InNaO (P4/mmm) was studied in LDA, where its elastic-constant Debye temperature TD equals 368.8 K.